First-principles data

| Formula | Symmetry | Method | Average electron effective mass [m_e] |
|---|---|---|---|
| orthorhombic CdSnO3 | Cmcm | PBEsol | 0.14 |
| orthorhombic ZnVO3 | Cmcm | SOGGA | 1.48 |